DFT results

Bi2Sb2S3 (R-3m), neutral Bi-on-Sb antisite, 28-atom cell, from the pure elements by r²SCAN+D3(BJ) -> defect formation energy 0.01 eV
CrAl7 (Fm-3m), neutral Al vacancy (next to 10 Al and 2 Cr), 32-atom cell, Al-rich by MACE-MPA-0 (machine-learned potential) -> defect formation energy 0.85 eV
Bi2Sb4SeTe8 (P3m1), neutral Bi-on-Sb antisite (site 2 of 4), 45-atom cell, from the pure elements by HSE06+D3(BJ) (remark: doubtful: it includes the strain energy of another functional's geometry) -> defect formation energy -0.53 eV
TiAlNb2C4 (P-1), Al_{Nb}^×, 32-atom supercell, elemental reference states by TM (remark: doubtful: it includes the strain energy of another functional's geometry) -> defect formation energy 2.50 eV
Ca2Rh3NiGa4 (P-4m2), neutral Ca interstitial, 30-atom cell, from the pure elements by DFT-PBEsol -> defect formation energy 2.71 eV
Ba2HgPSb (P-1), neutral Hg vacancy, 30-atom cell, from the pure elements by hybrid DFT (HSE06) (remark: doubtful: it includes the strain energy of another functional's geometry) -> defect formation energy 1.43 eV
URuSn (P31m), V_{Sn}^×, 27-atom supercell, elemental reference states by DFT (r2SCAN) (remark: doubtful: it includes the strain energy of another functional's geometry) -> defect formation energy 2.03 eV
InAl3AsSb3 (Pm), neutral As-on-Sb antisite (next to 4 Al), 32-atom cell, from the pure elements by DFT-PBEsol -> defect formation energy -0.34 eV
MgMnCr4Se8 (F-43m), V_{Cr}^×, 28-atom supercell, elemental reference states by DFT-PBEsol -> defect formation energy 2.34 eV
LaRuCoB2 (I-4m2), V_{B}^×, 25-atom supercell, elemental reference states by DFT-PBEsol -> defect formation energy 2.55 eV
MgCdZn2O4 (P-42m), Cd_{Zn}^×, 32-atom supercell, elemental reference states by DFT-PBEsol -> defect formation energy 0.96 eV
TaCo6Al5 (Cmmm), V_{Co}^× (8-fold site), 36-atom supercell, elemental reference states by PET-OMat-S (machine-learned potential) -> defect formation energy 1.20 eV